First-principles data

SnSr₂O₄ (Cmce, orthorhombic), point defect Lu_Sr, 1/8 substitution by vdW-DF (remark: doubtful: it includes the strain energy of another functional's geometry) → substitutional energy -0.15 eV